Computed values

Calculations on barium nickel tungstate (Fm$\bar{3}$m) (+6.75% shear strain between [110] and [001]) with PBE+U yield a magnetic moment of 0.20 Bohr magnetons per atom.
Calculations on Na$_2$MnGeS$_4$ (I$\bar{4}$2m) (-3.6% biaxial strain in the (110) plane) with DFT-LDA yield a magnetic moment of 0.00 Bohr magnetons per atom.
With GGA-PBEsol, we obtain for BaPbFeBiO$_6$ (F$\bar{4}$3m) (spins ferromagnetic) a magnetic moment of 0.30 Bohr magnetons per atom.
Calculations on O3-sodium nickelate (R$\bar{3}$m) (at 5 GPa) with SCAN yield a magnetic moment of 0.25 Bohr magnetons per atom.
With r²SCAN, we obtain for CuAlCr$_4$S$_8$ (F$\bar{4}$3m) (-0.75% biaxial strain in the (001) plane) a magnetic moment of 0.86 Bohr magnetons per atom.
Calculations on Na$_2$CoRuO$_4$ (C2/m) (+2.4% biaxial strain in the (100) plane) with GGA-PBE yield a magnetic moment of 0.60 Bohr magnetons per atom.
With GGA-PBEsol, we obtain for MnAl2O4 spinel (Fd-3m) (-0.8% biaxial strain in the (001) plane) a magnetic moment of 0.00 Bohr magnetons per atom.
With DFT-LDA, we obtain for Fe$_2$Ni (P$\bar{3}$m1) (-1.2% biaxial strain in the (0001) plane) a magnetic moment of 1.99 Bohr magnetons per atom.